Computed values

| crystal | theory | remark | work of separation [J/m²] | work of adhesion (at most twice the metal's surface energy) [J/m²] | contact angle [degrees] |
|---|---|---|---|---|---|
| Ru (0001)/GaPO4 (01−12) | r2SCAN+rVV10 | this method failed a lab check: a work of adhesion's change between two substrates | 1.31 | 1.31 | 127 |